{"formula": "rhombohedral ordered Al1.5Ga0.5O3", "sg": "R-3", "case": "+2% equibiaxial strain in (0001)", "xc": "GGA-PBEsol", "lattice constant a [Å]": 4.927, "lattice constant c [Å]": 26.00, "density [g/cm³]": 4.497, "mean distance to the nearest neighbour [Å]": 1.892, "shortest distance from Al to its first shell of neighbours [Å]": 1.875, "longest distance from Al to its first shell of neighbours [Å]": 2.009}
{"formula": "Na4CaCS", "sg": "P-6m2", "case": "+3% shear strain between [11-20] and [0001]", "xc": "GGA-PBE", "remark": "doubtful", "density of states within about 0.2 eV of the Fermi level [states/eV per atom]": 0.122}
{"formula": "Br6SnZn", "case": "two-dimensional structure", "xc": "HSE", "electron affinity [eV]": 5.02}
{"formula": "tetragonal Al2Co", "sg": "I4/mmm", "xc": "GGA-PBE", "remark": "without LO-TO splitting", "top optical phonon [cm-1]": 453}
{"formula": "trigonal C2SiZr", "sg": "P3m1", "xc": "r²SCAN", "hole mass (harmonic mean over directions) [m_e]": 0.820}
{"formula": "InSe", "case": "sheet", "xc": "PBE0@PBE", "electron affinity [eV]": 3.07}
{"formula": "hexagonal S3TeWZr", "sg": "P-6m2", "xc": "DFT-LDA", "remark": "doubtful: it includes the strain energy of another functional's geometry", "energy of formation [eV/atom]": -0.95}
{"formula": "tetragonal La2O2Sc", "sg": "I4/mmm", "xc": "SevenNet-l3i5 (machine-learned potential)", "shear modulus (Hill average) [GPa]": 17.87, "Young's modulus (Hill average) [GPa]": 45.63, "elastic constant C11 [GPa]": 73.23, "elastic constant C12 [GPa]": 34.53, "elastic constant C13 [GPa]": 19.29, "elastic constant C33 [GPa]": 38.14}
{"formula": "CsCl-type CoGa", "case": "under uniaxial strain of +0.8% in the [111] direction", "xc": "revPBE+SOC", "density of states within about 0.2 eV of the Fermi level [states/eV per atom]": 0.609, "mean Fermi velocity [10⁵ m/s]": 2.516}
{"formula": "tetragonal zirconium(IV) oxide", "expt.": "ZrO2 (baddeleyite, P21/c): formation enthalpy = -1100.6 kJ/mol", "xc": "SevenNet-0 (machine-learned potential)", "energy of formation [eV/atom]": -3.33}
{"formula": "monoclinic Hf2IrSi8Ti5", "sg": "Pm", "case": "(010)-plane biaxial strain: +3.6%, cell clamped out of plane", "xc": "r²SCAN", "density of states within about 0.4 eV of the Fermi level [states/eV per atom]": 0.485, "energy relative to the unstrained cell [meV/atom]": 40.10, "mean in-plane stress, positive in tension [GPa]": 10.82}
{"formula": "orthorhombic ordered Sc0.75In0.25N", "sg": "Cmmm", "xc": "PET-MAD-S 1.6+D3(BJ) (machine-learned potential)", "lowest optical phonon at the zone centre (negative if imaginary) [cm⁻¹]": 152.8}
{"formula": "orthorhombic ordered K0.5Na0.5BiHf2O6", "sg": "Pmm2", "case": "+1% equibiaxial strain in (100)", "xc": "GGA-PBEsol", "longest distance from O to its first shell of neighbours [Å]": 2.178, "strain normal to the (100) plane [%]": -0.794}
{"formula": "HfVNi6", "sg": "P-6m2", "xc": "MACE-MPA-0 (machine-learned potential)", "elastic constant C44 [GPa]": 69.70, "Poisson's ratio (Hill average)": 0.314, "longitudinal speed of sound in a polycrystal [km/s]": 5.469, "transverse speed of sound in a polycrystal [km/s]": 2.850, "elastic Debye temperature [K]": 413.9}
{"formula": "SSe3SnZr", "case": "two-dimensional structure", "xc": "GGA-PBE", "lattice constant a [Å]": 3.758, "lattice constant b [Å]": 6.696, "mean distance to the nearest neighbour [Å]": 2.630, "height between the outermost atoms [Å]": 3.269, "shortest distance from Zr to its first shell of neighbours [Å]": 2.522, "longest distance from Zr to its first shell of neighbours [Å]": 2.810}
{"formula": "trigonal CNbSiSn", "sg": "P3m1", "xc": "optB86b-vdW", "density of states within about 0.4 eV of the Fermi level [states/eV per atom]": 0.610}